First-principles data

Q: What does r²SCAN give for Cl substituting for Cu at the metastable form of the coincidence interface of Al-terminated θ-CuAl2(001) with N-terminated WC-type TaN(0001) (Cu-site substitutional solute 1.8 Å off the interface plane, 1 solute per 1.08 nm², 3:15 surface-cell ratio, 15° in-plane rotation, TaN under 0.1% and -3.7% strain) (remark: not checked against measurements; an idealized interface, with no sites tried inside the TaN; the clean interface may be only metastable; a lower structure may exist; the solute relaxes over 1 Å off that site)?
A: The segregation energy from a substitutional site in bulk CuAl2 (negative if bound) is -1.30 eV.

Q: What does r²SCAN give for S substituting for Cu at the (101)[010] symmetric tilt grain boundary in θ-CuAl2 (one solute atom per 0.92 nm²) (remark: not checked against measurements; a lower structure of the clean boundary exists; the solute relaxes over 1 Å off that site)?
A: The segregation energy from a substitutional site in bulk CuAl2 (negative if bound) (most stable site) is -0.55 eV.

Q: What does r²SCAN give for Al substituting for Cu at the coincidence interface of Al-terminated θ-CuAl2(001) with O-terminated α-quartz SiO2(0001) (antisite defect on an Cu site 2.3 Å off the interface plane, 1 antisite per 1.08 nm², 3:5 surface-cell ratio, 15° in-plane rotation, SiO2 under 3.5% and -0.4% strain) (remark: not checked against measurements; an idealized interface, with no sites tried inside the SiO2; the partner has distorted)?
A: The segregation energy from a substitutional site in bulk CuAl2 (negative if bound) is 0.23 eV.

Q: What does r²SCAN+rVV10 give for Cl substituting for Cu at the coincidence interface of Al-terminated θ-CuAl2(001) with two sheets of graphene (substituting for Cu 0.9 Å from the interface plane, one solute atom per 1.08 nm², matched at 3:20 surface cells, rotated by 15°, graphene strained by 3.5% and -0.4%) (remark: not checked against measurements; an idealized interface, with no sites tried inside the graphene; the solute relaxes over 1 Å off that site)?
A: The segregation energy from a substitutional site in bulk CuAl2 (negative if bound) is -2.43 eV.